Relaxed structures from a DFT study of interstitial H in amorphous In2O3 (in cells of 150 atoms)

They can include metastable forms and reference structures, such as a clean host or a free molecule. Learned potentials proposed many of the starting structures, and made any amorphous part.

A periodic cell (1 H, 60 In and 90 O atoms, charge +1), relaxed in r2SCAN:
151
Lattice="12.4864 0 0 0 12.4864 0 0 0 12.4864" pbc="T T T"
O 1.777 10.85 0.07
In 8.31 3.087 0.177
O 6.218 3.879 0.333
In 11.255 4.883 0.354
O 4.656 0.067 0.528
In 2.527 0.337 0.535
O 9.036 5.164 0.455
O 3.311 4.619 0.74
In 2.679 6.581 0.902
O 6.696 7.18 0.943
In 11.768 1.655 0.96
O 11.149 6.944 0.981
In 4.942 2.278 1.12
In 8.885 7.152 1.215
O 1.34 8.129 1.171
O 9.847 12.287 1.161
O 12.364 3.686 1.684
O 3.899 9.873 1.713
In 10.694 10.458 1.72
In 5.955 5.412 1.877
In 5.599 8.71 1.918
O 2.986 1.94 2.047
O 9.124 9.055 1.979
O 6.873 11.161 2.108
In 8.009 0.638 2.178
O 8.601 2.725 2.162
O 4.368 6.884 2.265
In 1.839 9.954 2.303
In 2.811 3.97 2.644
O 2.49 11.947 2.6
O 12.19 0.664 2.673
O 5.885 1.181 2.715
In 12.468 7.351 2.696
O 12.267 9.569 2.748
In 4.74 11.759 2.672
O 4.944 3.835 2.834
O 1.7 5.865 2.914
O 7.735 5.836 3.005
O 10.753 5.73 3.325
In 9.084 4.255 3.566
In 8.315 10.042 3.63
In 1.557 1.035 3.669
In 12.285 4.269 3.729
O 6.601 8.699 3.789
O 10.231 11.11 3.796
O 2.373 8.698 3.928
O 1.604 3.213 4.124
O 8.565 0.791 4.194
In 3.355 6.909 4.164
In 10.679 0.732 4.284
In 5.825 2.534 4.305
O 10.656 3.016 4.411
H 8.183 2.309 4.616
O 4.603 11.115 4.671
O 7.739 3.183 4.847
In 7.147 6.76 4.848
O 12.349 7.715 4.777
In 11.567 9.793 4.846
O 9.646 8.577 4.93
O 5.167 6.264 4.98
O 12.469 1.264 5.268
In 10.568 6.627 5.308
O 0.744 10.986 5.261
O 2.742 1.048 5.502
O 8.794 5.562 5.61
In 5.853 9.678 5.613
O 7.775 10.768 5.583
O 4.688 3.496 5.699
O 12.069 5.006 5.766
O 2.571 5.698 5.776
In 2.313 9.664 5.753
O 6.009 1.08 5.916
In 2.623 3.192 5.983
In 7.993 0.451 6.242
O 4.108 8.631 6.217
In 4.385 12.346 6.414
O 10.099 0.954 6.531
In 11.487 2.872 6.466
In 0.838 6.601 6.543
O 7.168 8.102 6.504
In 1.031 0.158 6.635
In 8.973 9.391 6.739
In 4.44 5.674 6.881
O 10.885 10.341 7.028
O 2.656 11.293 7.148
O 0.989 2.883 7.242
In 8.384 4.376 7.328
O 11.217 7.332 7.254
O 1.363 8.517 7.258
In 5.41 2.708 7.547
O 6.447 5.334 7.504
O 7.591 2.471 7.628
O 5.527 10.661 7.564
O 3.554 3.946 7.859
O 4.141 1.049 8.15
O 10.463 3.884 8.055
O 8.19 12.166 8.224
In 4.39 8.919 8.287
In 12.119 9.093 8.287
In 10.435 12.203 8.271
O 12.426 0.569 8.399
In 7.165 7.146 8.41
O 3.906 6.924 8.541
O 0.838 5.95 8.686
O 8.541 9.11 8.722
In 1.693 4.042 8.801
O 8.866 5.99 8.765
In 11.086 6.077 8.891
In 6.996 10.682 9.174
In 2.539 11.288 9.167
O 0.657 10.583 9.329
O 6.131 8.606 9.489
In 7.643 1.576 9.556
O 5.782 2.748 9.67
O 9.751 1.174 9.868
O 11.319 7.992 9.987
O 3.858 10.028 9.994
O 10.573 10.964 10.019
In 10.538 3.139 10.104
In 2.495 6.802 10.053
In 4.464 1.137 10.215
O 0.352 3.202 10.219
In 0.556 1.145 10.328
O 6.193 12.432 10.277
O 2.983 4.755 10.432
O 2.499 0.328 10.542
O 6.401 5.861 10.54
O 8.386 3.429 10.561
In 9.576 9.181 10.614
O 10.714 5.19 10.737
In 5.066 4.276 10.949
In 8.522 5.577 10.854
O 1.568 8.453 10.894
O 8.127 10.763 11.178
In 0.034 10.705 11.26
In 6.141 7.754 11.437
O 8.496 7.633 11.51
In 9.618 12.315 11.534
O 11.814 0.162 11.74
O 3.954 2.516 11.715
O 3.916 7.373 11.775
In 12.394 7.696 11.922
In 1.85 3.762 11.974
In 3.364 9.463 11.97
O 0.853 5.698 12.144
O 10.528 2.809 12.253
O 5.616 9.595 12.316
O 11.187 9.553 12.321
In 6.483 11.546 12.318
O 1.182 1.829 12.404
O 7.695 0.951 12.478

A periodic cell (1 H, 60 In and 90 O atoms, charge +1), relaxed in HSE06:
151
Lattice="12.4864 0 0 0 12.4864 0 0 0 12.4864" pbc="T T T"
O 7.715 0.943 0.003
O 1.794 10.858 0.037
In 8.317 3.087 0.184
O 6.221 3.861 0.36
In 11.255 4.892 0.352
In 2.538 0.325 0.546
O 9.042 5.179 0.455
O 4.656 0.053 0.552
O 3.281 4.605 0.731
In 11.806 1.686 0.939
In 2.684 6.571 0.896
O 11.17 6.944 0.988
O 6.702 7.178 0.956
In 4.934 2.27 1.127
O 9.845 12.238 1.146
In 8.887 7.165 1.186
O 1.364 8.125 1.184
O 12.356 3.701 1.686
O 3.91 9.869 1.73
In 10.694 10.432 1.723
In 5.956 5.398 1.881
In 5.583 8.682 1.926
O 9.139 9.031 1.999
O 2.981 1.93 2.05
O 8.639 2.715 2.148
O 6.894 11.181 2.106
In 8.023 0.636 2.171
O 4.37 6.862 2.265
In 1.864 9.938 2.331
In 2.795 3.958 2.63
O 2.481 11.938 2.6
O 12.188 0.718 2.664
O 5.887 1.189 2.71
In 12.484 7.348 2.683
O 12.287 9.571 2.739
In 4.759 11.755 2.672
O 4.919 3.834 2.833
O 1.716 5.867 2.901
O 7.691 5.803 3.039
O 10.724 5.695 3.331
In 9.072 4.244 3.563
In 8.317 10.037 3.623
In 1.556 1.039 3.662
In 12.259 4.245 3.733
O 6.596 8.711 3.786
O 10.245 11.098 3.79
O 2.4 8.703 3.962
O 1.601 3.219 4.121
In 3.333 6.888 4.15
O 8.59 0.78 4.18
In 10.689 0.73 4.274
In 5.811 2.527 4.299
O 10.649 3.006 4.43
H 8.175 2.29 4.574
O 12.332 7.694 4.748
O 4.647 11.152 4.673
O 7.728 3.156 4.8
In 11.571 9.775 4.831
In 7.117 6.749 4.861
O 9.67 8.584 4.944
O 5.135 6.305 5.012
O 12.466 1.241 5.264
In 10.555 6.617 5.295
O 0.735 10.942 5.298
O 2.726 1.037 5.5
O 8.776 5.57 5.624
In 5.86 9.697 5.614
O 7.787 10.773 5.567
O 4.674 3.477 5.69
O 12.057 5.003 5.751
O 2.558 5.729 5.782
In 2.306 9.644 5.795
O 6.027 1.08 5.911
In 2.615 3.173 5.981
In 8.005 0.453 6.222
O 4.122 8.697 6.265
In 4.391 12.357 6.418
O 10.103 0.955 6.543
In 11.471 2.869 6.466
In 0.814 6.585 6.537
O 7.184 8.123 6.484
In 1.025 0.136 6.621
In 8.976 9.415 6.723
In 4.417 5.701 6.898
O 10.873 10.341 7.055
O 0.972 2.893 7.23
O 1.316 8.5 7.243
O 2.659 11.304 7.17
O 11.208 7.3 7.25
In 8.377 4.416 7.351
In 5.415 2.727 7.529
O 6.441 5.396 7.501
O 7.582 2.526 7.627
O 5.564 10.674 7.58
O 3.532 3.964 7.832
O 4.178 1.087 8.116
O 10.455 3.885 8.062
O 8.192 12.201 8.213
In 4.435 8.94 8.313
In 12.092 9.072 8.278
In 10.434 12.211 8.282
O 12.454 0.51 8.406
In 7.195 7.191 8.386
O 3.897 6.957 8.54
O 0.831 5.942 8.682
O 8.545 9.139 8.705
In 1.682 4.047 8.783
O 8.854 6.006 8.784
In 11.084 6.076 8.9
In 7.018 10.717 9.173
In 2.478 11.235 9.181
O 0.625 10.512 9.376
In 7.642 1.602 9.534
O 6.159 8.599 9.505
O 5.781 2.761 9.65
O 9.737 1.189 9.876
In 2.513 6.786 10.049
O 11.304 7.993 9.986
O 3.835 10.019 9.996
O 10.547 10.992 10.048
In 10.528 3.146 10.111
In 4.466 1.141 10.176
O 0.362 3.191 10.203
In 0.577 1.149 10.313
O 6.198 12.456 10.281
O 2.989 4.743 10.421
O 2.508 0.332 10.477
O 8.383 3.433 10.582
O 6.394 5.844 10.604
In 9.569 9.192 10.602
O 10.702 5.188 10.733
In 8.511 5.58 10.861
O 1.589 8.397 10.912
In 5.08 4.252 10.965
O 8.109 10.768 11.165
In 0.004 10.738 11.286
In 6.138 7.751 11.449
O 8.504 7.641 11.507
In 9.6 12.33 11.54
O 11.821 0.198 11.723
O 3.993 2.496 11.708
O 3.925 7.374 11.795
In 1.845 3.771 11.949
In 12.403 7.697 11.919
In 3.36 9.449 11.97
O 0.838 5.686 12.143
O 10.544 2.825 12.252
O 11.2 9.542 12.322
O 5.613 9.59 12.329
In 6.48 11.544 12.319
O 1.219 1.831 12.391

A periodic cell (60 In and 90 O atoms), relaxed in r2SCAN:
150
Lattice="12.4864 0 0 0 12.4864 0 0 0 12.4864" pbc="T T T"
O 1.833 10.856 0.12
In 8.262 3.079 0.22
O 7.216 1.131 0.267
O 6.22 3.925 0.334
In 11.112 4.876 0.337
O 8.968 5.165 0.415
In 2.552 0.376 0.537
O 4.643 12.441 0.552
O 3.289 4.635 0.717
In 11.781 1.662 0.891
In 2.707 6.608 0.93
O 11.114 6.936 0.905
O 6.698 7.187 0.925
O 9.745 12.316 1.025
In 5.143 2.146 1.13
In 8.863 7.162 1.191
O 1.305 8.102 1.185
O 12.428 3.776 1.525
O 3.903 9.826 1.702
In 10.673 10.498 1.657
In 6 5.404 1.877
In 5.624 8.712 1.917
O 9.121 9.073 1.937
O 3.045 1.896 2.052
O 6.86 11.115 2.112
In 7.94 0.65 2.242
O 8.493 2.767 2.233
O 4.401 6.861 2.271
In 1.832 9.939 2.286
O 12.173 0.712 2.62
In 2.929 3.918 2.621
O 2.476 11.923 2.619
In 12.44 7.346 2.686
O 12.243 9.571 2.687
In 4.708 11.729 2.685
O 5.037 3.801 2.833
O 5.839 1.123 2.883
O 1.733 5.829 2.911
O 7.785 5.835 2.993
O 10.85 5.799 3.281
In 1.562 1.033 3.648
In 8.316 10.064 3.612
In 9 4.172 3.731
In 12.34 4.323 3.654
O 10.246 11.146 3.705
O 6.615 8.681 3.782
O 2.415 8.674 3.897
O 1.615 3.212 4.057
O 8.575 0.726 4.182
In 10.664 0.775 4.238
In 3.362 6.868 4.168
O 10.716 3.054 4.342
In 5.978 2.602 4.377
O 4.585 11.051 4.665
In 7.139 6.745 4.829
O 12.403 7.762 4.772
In 11.572 9.825 4.781
O 9.69 8.641 4.888
O 5.162 6.233 4.998
O 12.467 1.253 5.224
O 7.68 3.425 5.16
O 0.766 10.971 5.187
In 10.621 6.686 5.277
O 2.721 1.058 5.515
O 8.852 5.7 5.611
In 5.86 9.653 5.627
O 7.757 10.792 5.553
O 4.663 3.468 5.712
O 12.087 5.031 5.731
In 2.315 9.615 5.723
O 2.567 5.674 5.804
In 2.598 3.222 5.945
O 5.959 1.087 5.989
In 8.001 0.624 6.214
O 4.116 8.578 6.238
In 11.492 2.905 6.433
In 4.359 12.318 6.355
O 10.109 1.038 6.504
O 7.212 8.126 6.457
In 1.006 0.113 6.588
In 0.84 6.604 6.579
In 8.987 9.456 6.69
In 4.427 5.655 6.926
O 10.915 10.386 6.964
O 2.648 11.254 7.05
O 0.976 2.93 7.207
In 8.283 4.326 7.151
O 11.232 7.374 7.249
O 1.37 8.521 7.265
O 6.436 5.405 7.501
In 5.324 2.616 7.571
O 5.49 10.63 7.569
O 7.539 2.428 7.678
O 3.541 3.886 7.876
O 10.415 3.875 8.016
O 8.207 12.155 8.16
In 10.435 12.222 8.187
O 12.404 0.633 8.331
O 4.061 0.847 8.262
In 4.327 8.861 8.319
In 12.146 9.178 8.29
In 7.229 7.189 8.351
O 3.77 6.888 8.596
O 0.796 5.921 8.701
O 8.847 5.95 8.741
O 8.539 9.118 8.674
In 1.675 4.02 8.811
In 11.041 6.072 8.851
In 6.986 10.684 9.125
In 2.729 11.458 9.062
O 0.805 10.709 9.228
O 6.124 8.579 9.457
In 7.643 1.552 9.564
O 5.732 2.719 9.668
O 10.667 10.867 9.848
O 9.764 1.127 9.872
O 11.336 7.986 9.956
O 3.885 10.082 9.98
In 10.511 3.123 10.066
O 0.295 3.169 10.208
In 2.382 6.756 10.166
In 0.584 1.112 10.275
In 4.509 1.105 10.324
O 6.264 12.423 10.301
O 2.956 4.655 10.446
O 2.514 0.325 10.613
O 8.364 3.363 10.586
O 6.347 5.819 10.566
In 9.592 9.144 10.555
O 10.685 5.166 10.719
In 8.457 5.534 10.806
O 1.517 8.583 10.899
In 5.016 4.235 11.003
In 0.252 10.602 11.189
O 8.195 10.785 11.153
In 6.123 7.729 11.408
In 9.833 12.151 11.405
O 8.485 7.616 11.456
O 11.922 0.068 11.698
O 4.03 2.445 11.825
O 3.879 7.416 11.763
O 1.011 5.866 11.938
In 12.37 7.721 11.913
In 1.751 3.815 12.028
In 3.425 9.527 11.958
O 11.203 9.64 12.245
O 10.464 2.777 12.258
O 5.662 9.59 12.292
O 1.182 1.846 12.384
In 6.544 11.53 12.356

A periodic cell (60 In and 90 O atoms), relaxed in HSE06:
150
Lattice="12.4864 0 0 0 12.4864 0 0 0 12.4864" pbc="T T T"
O 1.862 10.875 0.102
In 8.251 3.063 0.241
O 7.221 1.108 0.298
O 6.21 3.88 0.363
In 11.05 4.877 0.359
O 8.931 5.182 0.424
In 2.587 0.38 0.533
O 4.656 12.388 0.601
O 3.255 4.603 0.682
In 11.821 1.674 0.853
In 2.707 6.586 0.922
O 11.104 6.939 0.852
O 6.727 7.165 0.939
O 9.752 12.28 1.011
In 5.173 2.088 1.13
In 8.883 7.227 1.065
O 1.317 8.082 1.21
O 12.45 3.808 1.461
O 3.905 9.793 1.716
In 10.683 10.488 1.661
In 6.016 5.368 1.873
In 5.599 8.65 1.923
O 9.142 9.063 1.932
O 3.046 1.869 2.057
O 6.89 11.129 2.12
O 8.49 2.737 2.237
In 7.943 0.629 2.271
O 4.406 6.811 2.257
In 1.857 9.917 2.32
O 12.197 0.761 2.593
In 2.935 3.891 2.586
O 2.481 11.902 2.625
In 12.44 7.35 2.681
O 12.265 9.571 2.679
In 4.721 11.705 2.706
O 5.019 3.786 2.835
O 5.843 1.113 2.903
O 1.767 5.808 2.893
O 7.702 5.7 3.086
O 10.943 5.84 3.249
In 1.588 1.034 3.636
In 12.35 4.32 3.633
In 8.312 10.035 3.588
O 10.278 11.121 3.697
In 8.94 4.08 3.785
O 6.599 8.65 3.761
O 2.455 8.679 3.942
O 1.624 3.221 4.04
In 3.329 6.834 4.145
O 8.65 0.692 4.187
In 10.711 0.762 4.204
O 10.727 3.07 4.314
In 5.918 2.599 4.383
O 4.602 11.078 4.691
In 7.1 6.724 4.835
O 12.407 7.758 4.77
In 11.591 9.807 4.774
O 9.723 8.619 4.884
O 5.115 6.283 5.036
O 12.481 1.24 5.196
O 7.707 3.229 5.224
O 0.771 10.941 5.236
In 10.615 6.667 5.252
O 2.728 1.066 5.508
O 7.736 10.724 5.481
O 8.85 5.633 5.58
In 5.868 9.659 5.619
O 4.649 3.492 5.715
O 12.08 5.022 5.714
O 2.542 5.703 5.813
In 2.326 9.61 5.772
In 2.591 3.232 5.939
O 5.972 1.123 6
In 8.053 0.953 6.204
O 4.136 8.64 6.307
In 11.493 2.939 6.421
O 7.236 8.113 6.426
In 4.394 12.333 6.39
O 10.156 1.147 6.538
In 1.026 0.128 6.569
In 0.814 6.604 6.577
In 8.977 9.491 6.634
In 4.395 5.708 6.95
O 10.89 10.396 6.967
O 2.663 11.286 7.087
O 0.968 2.933 7.199
In 8.288 4.391 7.207
O 11.212 7.329 7.243
O 1.321 8.521 7.258
O 6.434 5.468 7.482
In 5.307 2.667 7.575
O 5.537 10.641 7.591
O 7.53 2.53 7.742
O 3.514 3.939 7.854
O 10.423 3.91 8.039
O 8.212 12.263 8.097
O 4.114 0.947 8.199
In 10.421 12.251 8.177
O 12.437 0.569 8.327
In 7.26 7.242 8.321
In 12.094 9.155 8.259
In 4.401 8.878 8.36
O 3.757 6.927 8.618
O 8.532 9.178 8.626
O 0.785 5.918 8.703
In 1.661 4.028 8.801
O 8.827 5.97 8.763
In 11.037 6.062 8.867
In 7.041 10.77 9.084
In 2.617 11.33 9.094
O 0.721 10.63 9.27
O 6.165 8.559 9.48
In 7.627 1.581 9.581
O 5.714 2.746 9.672
O 10.607 10.907 9.848
O 9.749 1.15 9.891
O 11.31 7.995 9.943
O 3.881 10.07 10.003
In 10.498 3.131 10.082
In 4.497 1.095 10.247
O 0.278 3.157 10.194
In 2.386 6.748 10.178
In 0.591 1.112 10.251
O 6.273 12.452 10.297
O 2.937 4.612 10.447
O 2.511 0.313 10.52
In 9.574 9.169 10.511
O 8.357 3.362 10.622
O 10.658 5.164 10.733
O 6.313 5.779 10.653
In 8.415 5.518 10.808
O 1.533 8.574 10.929
In 4.98 4.189 11.052
O 8.175 10.8 11.131
In 0.244 10.611 11.237
O 8.483 7.627 11.411
In 6.102 7.709 11.415
In 9.826 12.162 11.406
O 11.927 0.085 11.674
O 4.075 2.346 11.834
O 3.88 7.413 11.782
O 1.043 5.902 11.896
In 12.374 7.724 11.895
In 1.676 3.843 12.019
In 3.429 9.512 11.981
O 11.204 9.639 12.243
O 10.455 2.781 12.281
O 5.668 9.562 12.32
O 1.218 1.84 12.355
In 6.544 11.511 12.364

A periodic cell (1 H, 60 In and 90 O atoms, charge +1), relaxed in r2SCAN:
151
Lattice="12.4864 0 0 0 12.4864 0 0 0 12.4864" pbc="T T T"
O 1.823 10.841 0.124
In 8.294 3.089 0.208
O 7.211 1.156 0.274
O 6.231 3.939 0.333
In 11.221 4.892 0.339
O 9.019 5.167 0.446
O 4.622 12.47 0.53
In 2.519 0.366 0.554
O 3.292 4.655 0.722
In 2.673 6.607 0.929
O 6.688 7.188 0.939
In 11.751 1.676 0.951
O 11.111 6.955 0.971
O 9.739 12.326 1.047
In 5.122 2.161 1.094
In 8.868 7.165 1.204
O 1.296 8.113 1.19
O 12.341 3.713 1.66
O 3.898 9.843 1.728
In 10.665 10.508 1.677
In 5.956 5.411 1.879
In 5.603 8.703 1.935
O 9.118 9.076 1.95
O 3.041 1.899 2.047
O 6.874 11.141 2.131
In 7.959 0.658 2.237
O 8.673 2.728 2.184
O 4.369 6.872 2.279
In 1.819 9.944 2.299
In 2.865 3.918 2.602
O 2.466 11.928 2.63
O 12.159 0.67 2.655
In 12.433 7.357 2.705
O 12.229 9.587 2.716
In 4.702 11.732 2.681
O 5.832 1.121 2.843
O 4.983 3.808 2.822
O 1.692 5.833 2.927
O 7.738 5.843 3.007
O 10.768 5.76 3.327
In 9.093 4.271 3.582
In 8.301 10.036 3.619
In 1.549 1.032 3.666
In 12.318 4.307 3.714
O 10.198 11.155 3.74
O 6.6 8.68 3.801
O 2.369 8.666 3.913
O 1.615 3.207 4.084
O 8.545 0.825 4.226
In 3.335 6.865 4.173
In 10.665 0.77 4.276
In 5.797 2.546 4.346
O 10.678 3.043 4.412
H 8.168 2.326 4.634
O 4.602 11.077 4.672
O 12.345 7.742 4.78
In 11.544 9.82 4.803
O 7.721 3.202 4.858
In 7.123 6.737 4.86
O 9.648 8.606 4.907
O 5.144 6.236 5
O 0.738 10.973 5.219
O 12.468 1.264 5.258
In 10.566 6.652 5.315
O 2.732 1.066 5.526
O 8.8 5.567 5.607
In 5.848 9.653 5.629
O 7.768 10.776 5.581
O 4.667 3.495 5.739
In 2.293 9.624 5.735
O 12.064 5.034 5.761
O 2.554 5.672 5.816
O 5.966 1.088 5.995
In 2.589 3.229 5.968
O 4.1 8.604 6.234
In 7.97 0.449 6.25
In 4.356 12.318 6.383
O 10.082 0.98 6.515
In 11.483 2.892 6.463
O 7.19 8.107 6.491
In 1.011 0.119 6.61
In 0.82 6.61 6.569
In 8.982 9.402 6.729
In 4.428 5.66 6.923
O 10.894 10.366 6.982
O 2.645 11.254 7.077
O 0.97 2.945 7.229
In 8.357 4.38 7.322
O 11.195 7.372 7.262
O 1.352 8.516 7.268
O 6.449 5.387 7.494
O 7.561 2.477 7.632
In 5.341 2.63 7.583
O 5.51 10.649 7.57
O 3.55 3.898 7.896
O 10.436 3.881 8.051
O 8.19 12.167 8.224
In 10.446 12.216 8.212
O 4.066 0.87 8.27
In 4.339 8.911 8.307
In 12.139 9.176 8.303
O 12.415 0.626 8.36
In 7.174 7.178 8.405
O 3.846 6.918 8.575
O 0.815 5.957 8.71
O 8.522 9.118 8.711
In 1.681 4.05 8.817
O 8.852 5.991 8.77
In 11.067 6.101 8.89
In 2.699 11.473 9.091
In 6.978 10.685 9.172
O 0.798 10.681 9.261
In 7.657 1.57 9.539
O 6.109 8.611 9.491
O 5.757 2.726 9.671
O 9.771 1.142 9.876
O 10.661 10.879 9.876
O 11.335 8.002 9.978
O 3.857 10.082 9.986
In 10.537 3.134 10.094
In 2.436 6.818 10.101
O 0.335 3.183 10.216
In 0.57 1.123 10.315
In 4.509 1.117 10.331
O 6.259 12.438 10.316
O 2.962 4.753 10.449
O 6.376 5.856 10.538
O 2.509 0.345 10.635
O 8.377 3.39 10.573
In 9.588 9.159 10.585
O 10.69 5.187 10.727
In 8.49 5.556 10.848
O 1.514 8.525 10.915
In 5.044 4.272 10.978
In 0.218 10.607 11.212
O 8.192 10.799 11.182
In 6.127 7.749 11.434
In 9.821 12.178 11.422
O 8.486 7.63 11.488
O 11.913 0.069 11.731
O 3.999 2.514 11.784
O 3.878 7.421 11.777
In 12.361 7.703 11.939
In 1.815 3.785 11.991
In 3.426 9.531 11.973
O 0.841 5.734 12.102
O 10.507 2.793 12.236
O 5.653 9.607 12.317
O 11.194 9.628 12.27
O 1.159 1.857 12.421
In 6.537 11.551 12.369

A periodic cell (1 H, 60 In and 90 O atoms, charge +1), relaxed in HSE06:
151
Lattice="12.4864 0 0 0 12.4864 0 0 0 12.4864" pbc="T T T"
O 1.832 10.852 0.076
In 8.292 3.089 0.214
O 7.24 1.135 0.271
In 11.217 4.894 0.344
O 6.226 3.917 0.359
O 9.022 5.179 0.45
In 2.541 0.352 0.558
O 4.625 12.45 0.573
O 3.258 4.63 0.708
In 11.794 1.701 0.932
In 2.671 6.585 0.923
O 11.127 6.953 0.973
O 6.695 7.185 0.958
O 9.729 12.272 1.045
In 5.12 2.14 1.08
In 8.871 7.176 1.179
O 1.319 8.106 1.205
O 12.335 3.715 1.661
O 3.898 9.832 1.744
In 10.656 10.481 1.692
In 5.961 5.399 1.887
In 5.586 8.677 1.946
O 3.03 1.887 2.043
O 9.128 9.05 1.979
O 6.885 11.154 2.143
In 7.964 0.653 2.23
O 8.692 2.723 2.17
O 4.365 6.849 2.274
In 1.839 9.926 2.334
O 12.165 0.712 2.643
In 2.861 3.904 2.588
O 2.458 11.917 2.624
In 12.436 7.352 2.689
O 12.247 9.591 2.713
In 4.716 11.73 2.697
O 5.835 1.132 2.824
O 4.962 3.811 2.821
O 1.698 5.832 2.91
O 7.702 5.817 3.041
O 10.753 5.729 3.328
In 9.088 4.262 3.572
In 8.297 10.037 3.615
In 1.556 1.039 3.654
In 12.307 4.287 3.713
O 10.217 11.139 3.746
O 6.59 8.696 3.803
O 2.394 8.684 3.961
O 1.624 3.216 4.083
O 8.58 0.814 4.206
In 3.308 6.854 4.151
In 10.681 0.768 4.265
In 5.794 2.543 4.329
O 10.678 3.039 4.421
H 8.167 2.317 4.596
O 4.622 11.12 4.695
O 7.719 3.185 4.81
O 12.326 7.724 4.75
In 11.555 9.805 4.8
In 7.101 6.737 4.871
O 9.667 8.61 4.925
O 5.116 6.299 5.024
O 12.471 1.251 5.245
In 10.557 6.642 5.299
O 0.734 10.944 5.28
O 2.726 1.058 5.508
O 8.786 5.58 5.62
In 5.852 9.684 5.632
O 7.776 10.781 5.566
O 4.664 3.491 5.715
O 12.062 5.027 5.745
O 2.545 5.71 5.806
In 2.303 9.634 5.787
O 6.01 1.093 5.953
In 2.598 3.209 5.967
In 7.991 0.457 6.228
O 4.116 8.681 6.29
In 4.38 12.356 6.41
O 10.1 0.977 6.527
In 11.475 2.898 6.454
O 7.194 8.127 6.481
In 1.025 0.136 6.601
In 0.806 6.597 6.554
In 8.973 9.425 6.713
In 4.408 5.704 6.924
O 10.875 10.353 7.015
O 2.656 11.3 7.137
O 0.963 2.927 7.218
O 1.307 8.506 7.246
In 8.362 4.422 7.34
O 11.193 7.321 7.258
O 6.444 5.432 7.488
O 7.569 2.534 7.63
In 5.378 2.701 7.551
O 5.558 10.67 7.595
O 3.527 3.954 7.853
O 10.442 3.886 8.059
O 4.159 1.029 8.162
O 8.2 12.203 8.208
In 10.448 12.215 8.228
In 4.42 8.931 8.335
In 12.092 9.112 8.28
O 12.454 0.536 8.381
In 7.201 7.209 8.388
O 3.861 6.955 8.571
O 0.816 5.948 8.7
O 8.534 9.145 8.697
In 1.674 4.053 8.792
O 8.844 6.002 8.79
In 11.071 6.083 8.901
In 2.552 11.306 9.147
In 7.016 10.727 9.175
O 0.694 10.552 9.331
In 7.646 1.604 9.522
O 6.154 8.605 9.515
O 5.769 2.769 9.653
O 9.748 1.162 9.884
O 10.601 10.922 9.934
O 11.309 7.995 9.982
O 3.841 10.041 10.005
In 10.524 3.139 10.104
In 2.474 6.802 10.086
In 4.494 1.137 10.217
O 0.341 3.174 10.195
In 0.583 1.131 10.304
O 6.247 12.471 10.303
O 2.963 4.738 10.438
O 2.517 0.341 10.514
O 8.377 3.397 10.597
O 6.372 5.841 10.601
In 9.573 9.171 10.582
O 10.678 5.181 10.729
In 8.481 5.56 10.858
O 1.546 8.446 10.938
In 5.053 4.249 10.997
O 8.153 10.81 11.174
In 0.141 10.644 11.269
In 9.774 12.216 11.438
O 8.493 7.637 11.493
In 6.127 7.744 11.452
O 11.894 0.111 11.718
O 4.038 2.465 11.756
O 3.896 7.401 11.801
In 12.372 7.689 11.928
In 1.798 3.792 11.963
In 3.411 9.492 11.993
O 0.807 5.704 12.119
O 10.522 2.8 12.239
O 5.641 9.596 12.337
O 11.187 9.595 12.292
O 1.201 1.845 12.392
In 6.51 11.552 12.364
